When corundum-type In2O3 is calculated with hybrid DFT (HSE06), the calculated electronic band gap is 2.9 eV. Experimentally, it has a band gap of 3.0 eV (corundum type, approximate).
We ran HSE06@PBE on monoclinic ordered Na0.25Li0.75H2OCl in C2/m and found that its calculated electronic band gap is 6.5 eV.
When FeSi-type OsSi in P213 is calculated with hybrid DFT (HSE06), the calculated electronic band gap is 1.1 eV. When OsSi (P213) is measured, the band gap is 0.34 eV (cubic FeSi type, 300 K).
We ran PBE0@PBE on the (010) face of monoclinic ordered Ga0.8Al0.2As in Cm (4.1 Å thick film) and found that its calculated electronic band gap is 3.0 eV. Measurements on Ga0.8Al0.2As (alloy, F-43m) find a band gap of 1.76 eV (film, low temperature, -400 mV bias, photocurrent onset).